Calculated properties

[HSE06 ΔSCF on r2SCAN+rVV10 geometries] bare monoclinic HfO2(-111), F atom (bonded to Si, and to Hf of the surface; F-Si 1.68 Å, F-surface Hf 2.32 Å) of intact adsorbed SiF4, coverage 0.76 per nm² (remark: its lab check passed, but had no case like this; at best metastable, as a reacted form is lower): core-level F 1s binding energy (from the vacuum level of the adsorbate-free surface, calibrated to one measured line) = 692.01 eV
[transition-state theory on rev-vdW-DF2//r2SCAN+rVV10] OH-terminated amorphous SiO2 (4.1 OH/nm²), reaction O-H* + O-Fe(C5H5)* → (O)2Fe* + CpH (later ligand exchange; following O-H* + FeCp2 → O-Fe(C5H5)* + CpH; the grafted Fe is bonded to one O and one OH of the surface), 1.45 nm² cell (remark: r2SCAN+rVV10 missed its lab check on barriers; a spin crossing wasn't calculated; a structure isn't fully relaxed; may be largely strain; one patch of a glass that a learned potential made; the path was followed in a higher electronic state): log10 of the rate constant of crossing the barrier in s⁻¹ (100 °C) = -2.1, log10 of the rate constant of crossing the barrier in s⁻¹ (200 °C) = 0.9, log10 of the rate constant of crossing the barrier in s⁻¹ (300 °C) = 2.9, log10 of the rate constant of crossing the barrier in s⁻¹ (400 °C) = 4.2